First-principles data

Within r2SCAN+rVV10, BiNaRb2At6 [Fm-3m, #225] is found to have a volume of 48.7 Å³/atom.